First-principles data

Crystal  Space group  Case  Functional  Remark  Surface energy [J/m²]
ZrGa2(0 0 1) surface  I41/amd, tetragonal  -  r2SCAN+rVV10  -  1.5
Hf3ZnN(0 0 1) surface  Cmcm, orthorhombic  -  r²SCAN  -  2.1
hexagonal NbSi2(10-10) surface  -  -  r²SCAN  -  2.3
ThGa2(1 1 2) surface  I41/amd, tetragonal  -  GGA-PBEsol  -  1.3
Ca2MoO5  C2  (010) surface  r²SCAN  may be polar  0.8
NdGaSb2(1 1 8) surface  I-42d, tetragonal  -  r²SCAN  -  0.7
YNi4Zn8(1 1 0) surface  I4/mmm, tetragonal  spin polarization neglected  r²SCAN  -  1.5
K2ZnBr4(0 0 1) surface  P21/m, monoclinic  -  r2SCAN+rVV10  -  0.2
Ni3(PO4)2·8H2O  C2/m  (010) surface  r2SCAN+U+rVV10  -  0.3
SrNi4Zn8(3 1 0) surface  I4/mmm, tetragonal  spin polarization neglected  r²SCAN  -  1.3
Na7Sr8Mn8CoH48  P1  (001) surface  r²SCAN  perhaps lowered by a distortion  0.4
Co5Si(1 3 0) surface  Pmmn, orthorhombic  -  r²SCAN  -  2.0
Y5Ir3(1 0 2) surface  P4/ncc, tetragonal  -  r²SCAN  -  1.4
ZrCu4Ag(3 1 1) surface  F-43m, cubic  -  r²SCAN  -  1.8
Cs10NbAsS8Cl4(1 0 0) surface  Imm2, orthorhombic  -  r²SCAN  -  0.2
Co2SbSe  P-6m2  (20-21) surface  r2SCAN+rVV10  -  1.0